First-principles data

Compound	Case	Functional	Remark	Energy relative to 0.875 perovskite BaTiO3 + 0.125 perovskite PbTiO3 [meV per formula unit]
perovskite BaTiO3 with 1 Pb for Ba in 8 formula units	stress-free	r2SCAN+rVV10	not checked against measurements	9.3